First-principles data

| Crystal | System | Functional | Remark | Log10 of the uptake rate on Mo(110) over that on SiO2 (250 °C) | Log10 of the uptake rate on Mo(110) over that on SiO2 (400 °C) |
|---|---|---|---|---|---|
| bare Mo(110) versus amorphous SiO2 with 4.1 OH per nm² | initial uptake of MoCl5 after the inhibitor 1-hexyne (100 Pa; a layer with a one-molecule gap in each cell wherever it stays), precursor at 10 Pa | transition-state theory on rev-vdW-DF2//r²SCAN+rVV10 (no better than guessing on published processes) | this method missed its lab check on sticking probabilities; first steps on ideal surfaces, not a film's selectivity; one patch of a glass that a learned potential made; the slab has a lower form; this approach missed its lab check on selectivity; uptake on Mo(110) is rough; uptake on SiO2 may be too low | -2.1 | -2.4 |